DFT results

## adsorbed AlI₃ on θ-CuAl₂(101) with mixed Al/Cu termination
rev-vdW-DF2 results
remark: this method missed its lab check on binding energies
G_ads (harmonic), 10 Pa, 200 °C: -0.62 eV
G_ads (harmonic), 10 Pa, 300 °C: -0.36 eV
G_ads (harmonic), 10 Pa, 400 °C: -0.11 eV

## CH₃CHCHC(CH₃)O adsorbed on the Al/Ru-terminated RuAl(110) surface
RPBE//rev-vdW-DF2 results
remark: the same calculation in rev-vdW-DF2 missed its lab check on binding energies
G_ads (harmonic), 10 Pa, 200 °C: 0.64 eV
G_ads (harmonic), 10 Pa, 300 °C: 0.94 eV
G_ads (harmonic), 10 Pa, 400 °C: 1.25 eV

## atomic Cl adsorbed on Al-terminated D023-ZrAl3(110)
r2SCAN+rVV10//rev-vdW-DF2 results
remark: the same calculation in rev-vdW-DF2 missed its lab check on binding energies
G_ads (harmonic), 10 Pa, 200 °C: -3.18 eV
G_ads (harmonic), 10 Pa, 300 °C: -2.98 eV
G_ads (harmonic), 10 Pa, 400 °C: -2.78 eV

## Rh(CH2CHCH2)3 adsorbed on Rh(100)
rev-vdW-DF2 results
remark: this method missed its lab check on binding energies; a bond is so stretched that an adsorbate may be little more than its pieces
G_ads (harmonic), 10 Pa, 200 °C: -2.96 eV
G_ads (harmonic), 10 Pa, 300 °C: -2.67 eV
G_ads (harmonic), 10 Pa, 400 °C: -2.39 eV

## Al(N(CH3)2)2(EtCp) adsorbed on Al-terminated Ni2Al3(10-11)
r2SCAN+rVV10//rev-vdW-DF2 results
remark: the same calculation in rev-vdW-DF2 missed its lab check on binding energies; an adsorbate's ring lies on the surface, and has nearly left its metal
G_ads (harmonic), 10 Pa, 200 °C: -1.80 eV
G_ads (harmonic), 10 Pa, 300 °C: -1.43 eV
G_ads (harmonic), 10 Pa, 400 °C: -1.06 eV

## atomic Cl adsorbed on Al-terminated NiAl(100)
RPBE//rev-vdW-DF2 results
remark: the same calculation in rev-vdW-DF2 missed its lab check on binding energies
G_ads (harmonic), 10 Pa, 200 °C: -2.89 eV
G_ads (harmonic), 10 Pa, 300 °C: -2.69 eV
G_ads (harmonic), 10 Pa, 400 °C: -2.49 eV